compound	space group	system	functional	remark	result
BiTeCl/WTe2 vdW heterojunction	-	-	r²SCAN+rVV10 with HSE06 band edges	unreliable, as it has next to no gap	conduction band offset ΔEc (positive if lower in WTe2) -2.185 eV
Ca4Ta2O9	P21/c, monoclinic	Ca self-interstitial, at the defect's most favorable μ limit	r²SCAN with HSE06 band edges	further charges may be stable	defect formation energy with EF halfway between the VBM and CBM 1.40 eV